DFT results

formula & space group & theory & remark & Pugh's ductility index (B/G) & P-wave velocity VP [km/s] & S-wave velocity VS [km/s] & average sound velocity [km/s] & characteristic Debye temperature Θ [K] & κ_min [W m-1 K-1] \\
\hline
Cs5Cd2Tl11 & Amm2 & r²SCAN & metallic, and in good metals electrons carry most of the heat & 1.74 & 1.78 & 1.02 & 1.13 & 99 & 0.18 \\